First-principles data

| formula | system | method | remark | result |
|---|---|---|---|---|
| Fe_Ga point defect close to the interface of amorphous Al2O3 on amorphous InGaZnO4 | 0.4 Å from interface 2 in a-InGaZnO4, coordinated by 5 O | TASK | one site in one model; one charge is only metastable; the glass itself may hold the carrier | transition level above valence band of amorphous InGaZnO4 (0/-1) 2.92 eV |
| an O vacancy with added Se near the interface of amorphous SiO2 on amorphous InGaZnO4 | 1.3 Å into the amorphous InGaZnO4 from interface 1 | HSE06 | one site in one model; a metastable level; the glass itself may hold the carrier; includes a wider rearrangement of the stack; this method missed its lab check | transition level above valence band of amorphous InGaZnO4 (+2/+1) 2.50 eV |
| near-interfacial V_O defect with one S atom added, a-HfO2 on a-InGaZnO4 | a-HfO2 side of interface 1, d = 0.0 Å | TASK | one site in one model; a metastable level in HSE06; the glass itself may hold the carrier; includes a wider rearrangement of the stack; the same calculation in HSE06 missed its lab check | transition level above valence band of amorphous InGaZnO4 (+4/+3) 1.89 eV; transition level above valence band of amorphous InGaZnO4 (+3/+2) 0.74 eV; transition level above valence band of amorphous InGaZnO4 (+2/+1) 1.93 eV |